First-principles data

| Compound | System | Method | Remark | Result |
|---|---|---|---|---|
| F_i in a-In-Ga-Zn-O (In:Ga:Zn = 1:1:4) | site where it relaxes to a fluoride ion in charge state -1, d(F–Zn) = 2.05, 2.18 Å, d(F–In) = 2.14 Å, E_F = E_CBM, μ_F = ½E(F2) | r2SCAN | a learned potential made the glass; not checked against measurements; one site in one model; includes a lasting rearrangement of the glass | energy required to form the defect in charge state -1 -3.25 eV |
| CH3N(C)CH2CHNC on the Al/Co-terminated (110) surface of CoAl | - | RPBE//rev-vdW-DF2 | the same calculation in rev-vdW-DF2 missed its lab check | formation energy (gas-phase references: CH4, NH3, H2) 7.77 eV |
| SiH2Cl* on Si-terminated CoSi2(111) precovered by SiCl* at 5.4 nm⁻² | cell cross-section 1.12 nm^2 | r2SCAN+rVV10//rev-vdW-DF2 | the same calculation in rev-vdW-DF2 missed its lab check on clean surfaces | formation energy (gas-phase references: SiH4, HCl, H2) -1.80 eV; adsorption energy penalty vs. the clean surface (positive = weaker binding) 0.09 eV |
| SiBr3 adsorbed on Si-terminated tetragonal MoSi2(112) | - | rev-vdW-DF2 | this method missed its lab check | formation energy (gas-phase references: HBr, SiH4, H2) -3.58 eV |
| cyclo[C(CH3)(O)CHCHCHCHCH](ads) on Mo(110) | - | RPBE//rev-vdW-DF2 | the same calculation in rev-vdW-DF2 missed its lab check | formation energy (gas-phase references: CH4, H2O, H2) 7.28 eV |
| an O vacancy near the interface of amorphous HfO2 on amorphous In3GaZn2O8 | 3.3 Å into the amorphous HfO2 from interface 1, at a site bonded to 4 Hf, Fermi level at the VBM of amorphous In3GaZn2O8, against O2 molecules | HSE06 | one site in one model; a nearby site is lower; a lower state of another sort isn't counted; includes a wider rearrangement of the stack; not converged with the cell's size; a lower structure may be missing; not checked against measurements | formation energy of the +2 charge state -1.25 eV |
| adsorbed RhCl(CO) on Rh(111) with preadsorbed Cl at 3.0 atoms/nm² | cell cross-section 1.01 nm^2 | rev-vdW-DF2 | this method missed its lab check on clean surfaces | E_form (ref. Rh(s), CH4(g), H2O(g), HCl(g), H2(g)) 0.43 eV; adsorption energy penalty vs. the clean surface (positive = weaker binding) 0.01 eV |
| Al(N(CH3)2)Cp adsorbed on Al-terminated RuAl(100) | - | rev-vdW-DF2 | this method missed its lab check | formation energy taking Al(s), CH4(g), NH3(g) and H2(g) as the reference states 5.83 eV |
| Ru(chd) adsorbed on Ru(0001) | chd: 1,3-cyclohexadiene | rev-vdW-DF2 | this method missed its lab check | E_f [reference phases: Ru(s), CH4(g), H2(g)] 5.57 eV |
| SiH3 on Si-terminated C54 TiSi2(111) with 15.4 preadsorbed Si atoms per nm² | cell cross-section 1.36 nm^2 | optB88-vdW//rev-vdW-DF2 | the same calculation in rev-vdW-DF2 missed its lab check on clean surfaces; the surface itself rearranges; the layer rearranges into a lower form than its reference; the layer is metastable | ΔE_form (ref. SiH4(g) and H2(g)) -1.17 eV; adsorption energy penalty vs. the clean surface (positive = weaker binding) -0.82 eV |
| fluorine-on-oxygen substitutional defect in InGaZnO4 (amorphous, low density, 5.24 g/cm³) | on a threefold O site with Ga (1.80, 1.87 Å) and Zn (1.95 Å) neighbors in the defect-free host, Fermi energy at the conduction band edge, with respect to ½F2 and ½O2 | r2SCAN | a learned potential made the glass; not checked against measurements; one site in one model | energy required to form the defect in charge state +1 -0.90 eV |
| CH2C adsorbed on Al-terminated γ-TiAl(110) | - | rev-vdW-DF2 | this method missed its lab check | ΔE_form (ref. CH4(g) and H2(g)) 2.02 eV |
| Ta(NH2)Br3 adsorbed on N-terminated ε-TaN(10-11) | - | rev-vdW-DF2 | this method missed its lab check; some starts fell apart, so it may be short-lived | formation energy taking Ta(s), HBr(g), NH3(g) and H2(g) as the reference states -7.31 eV |
| interstitial-type Hf defect near the interface of a monoclinic HfO2(001) layer on non-crystalline SiO2 | 1.1 Å into the amorphous SiO2 from interface 2, bonded to 5 O at charge +4, bonded to 6 O at charge -2, Fermi level at the VBM of monoclinic HfO2, against hcp Hf | HSE06 | one site in one model; includes a wider rearrangement of the stack; the defect moves or rebonds away from this site; a hybrid's energy for a metal is a doubtful reference; not checked against measurements | formation energy of the +3 charge state -10.92 eV; formation energy of the +2 charge state -8.45 eV; formation energy of the +1 charge state -3.84 eV; formation energy of the 0 charge state -0.20 eV; formation energy of the -1 charge state 5.57 eV; formation energy of the -2 charge state 11.06 eV |
| NiCp adsorbed on Al/Ni-terminated NiAl(110) precovered with 2.4 Ni(Cp) per nm² | 1.64 nm² cell | r2SCAN+rVV10//rev-vdW-DF2 | the same calculation in rev-vdW-DF2 missed its lab check on clean surfaces | E_f [reference phases: Ni(s), CH4(g), H2(g)] 6.32 eV |
| CH3C(CH3)N adsorbed on Ni/Si-terminated NiSi(111) | - | optB88-vdW//rev-vdW-DF2 | the same calculation in rev-vdW-DF2 missed its lab check | formation energy (gas-phase references: CH4, NH3, H2) 1.50 eV |
| interstitial H near the interface of amorphous Al2O3 on amorphous InGaZn4O7 | 1.2 Å into the amorphous InGaZn4O7 from interface 1, bonded to 1 O at charge +1, bonded to 1 In at charge -1, Fermi level at the VBM of amorphous InGaZn4O7, against H2 molecules | HSE06 | one site in one model; its depth differs with its charge; not checked against measurements | formation energy of the +1 charge state -2.66 eV |
| Ir(cod) adsorbed on Si-terminated IrSi(011) (axes b < a < c) | cod: 1,5-cyclooctadiene | r2SCAN+rVV10//rev-vdW-DF2 | the same calculation in rev-vdW-DF2 missed its lab check | E_f [reference phases: Ir(s), CH4(g), H2(g)] 6.79 eV |
| +2 charge state of the peroxide created when holes self-trap in amorphous 5:1:3 In-Ga-Zn oxide | on atoms within a few Å of an O site at the top of the valence band, originally bonded to Zn at 1.95 Å, Zn at 2.05 Å, In at 2.15 Å, In at 2.19 Å, Fermi level at the conduction band minimum, against the perfect film | HSE06 | a learned potential made the glass; not checked against measurements, and a related check on crystals missed; one site in one model | energy required to form the defect in charge state +2 2.91 eV |
| SiF on CsCl-structured RuSi(110), mixed Ru/Si termination | - | optB88-vdW//rev-vdW-DF2 | the same calculation in rev-vdW-DF2 missed its lab check | formation energy (gas-phase references: HF, SiH4, H2) -1.73 eV |
| HCO adsorbed on Si-terminated t-WSi2(112) | - | rev-vdW-DF2 | this method missed its lab check | formation energy (gas-phase references: CH4, H2O, H2) 1.21 eV |
| Al(hfac)I adsorbed on Al-terminated θ-CuAl2(001) | hfac: hexafluoroacetylacetonate | RPBE//rev-vdW-DF2 | the same calculation in rev-vdW-DF2 missed its lab check | formation energy (against Al(s), HI(g), H2O(g), CH4(g), HF(g) and H2(g)) 8.15 eV |
| an O vacancy near the interface of SiO2 on Si3N4 | 1.4 Å into the amorphous SiO2 from interface 2, at a site bonded to 2 Si, Fermi level at the VBM of amorphous Si3N4, against O2 molecules | HISS | one site in one model; not checked against measurements | formation energy of the +2 charge state 4.45 eV; formation energy of the +1 charge state 5.55 eV |
| AlF2 on Al-terminated Al3Ta(110) | - | rev-vdW-DF2 | this method missed its lab check | E_f [reference phases: Al(s), HF(g), H2(g)] -3.61 eV |
| near-interface O vacancy in Al2O3/Ge(001) | 3.5 Å into the amorphous Al2O3 from interface 1, the upper (001) face of Ge against Al2O3, at a site bonded to 3 Al, Fermi level at the VBM of Ge, against O2 molecules | HSE06 | one site in one model; not checked against measurements | formation energy of the +1 charge state 5.78 eV; formation energy of the 0 charge state 6.38 eV |
| fluorine substituting for oxygen in amorphous indium gallium zinc oxide (In:Ga:Zn = 2:3:1) | on a threefold O site with Ga (1.86, 1.87 Å) and In (2.30 Å) neighbors in the defect-free host, Fermi energy at the conduction band edge, with respect to ½F2 and ½O2 | HISS | a learned potential made the glass; not checked against measurements; one site in one model | energy required to form the defect in charge state +1 -0.28 eV; energy required to form the defect in charge state -1 0.23 eV |
| O-site N in amorphous In-Zn mixed oxide ([In]:[Zn] = 1:2) | at an O site originally bonded to Zn at 1.93 Å, Zn at 2.07 Å, Zn at 2.07 Å, Zn at 2.15 Å, Zn at 2.16 Å, Fermi level at the conduction band minimum, against ½N2 and ½O2 | DD-PBE0 | a learned potential made the glass; not checked against measurements, and a related check on crystals missed; a single hole may be bound too weakly; one site in one model | energy required to form the defect in charge state 0 4.52 eV |
| V_O near the Al2O3/4H-SiC(0001) interface | 3.1 Å into the amorphous Al2O3 from interface 2, the C face, (000-1), of 4H-SiC against Al2O3, at a site bonded to 3 Al, Fermi level at the VBM of 4H-SiC, against O2 molecules | HISS | one site in one model; not checked against measurements | formation energy of the +1 charge state 3.98 eV |
| nitrogen substituting for oxygen in amorphous indium gallium zinc oxide (In:Ga:Zn = 1:3:2) | Fermi level at E_c, reference states 1/2 N2 and 1/2 O2, first shell of the O site before defect formation: Ga 1.79 Å, Zn 1.94 Å, Zn 2.10 Å, In 2.41 Å | DD-PBE0 | a learned potential made the glass; not checked against measurements, and a related check on crystals missed; one site in one model | energy required to form the defect in charge state -1 3.45 eV |
| cyclo[CCCH2CH2CCCH2CH](ads) on Ir(211) | - | optB88-vdW//rev-vdW-DF2 | the same calculation in rev-vdW-DF2 missed its lab check | ΔE_form (ref. CH4(g) and H2(g)) 6.98 eV |
| IrHF5 on the Al/Ir-terminated (110) surface of IrAl | - | r2SCAN+rVV10//rev-vdW-DF2 | the same calculation in rev-vdW-DF2 missed its lab check; some starts fell apart, so it may be short-lived | E_f [reference phases: Ir(s), HF(g), H2(g)] 0.34 eV |
| O interstitial defect in amorphous Ga2O3 | at a site where it rests at charge 0 as a peroxide ion, with O bonded to Ga at 1.93 Å, Ga at 1.95 Å, and O bonded to Ga at 1.93 Å, Fermi level at the conduction band minimum, against ½O2 | HISS | a learned potential made the glass; not checked against measurements, and a related check on crystals missed; a single hole may be bound too weakly; one site in one model | energy required to form the defect in charge state -1 -0.44 eV |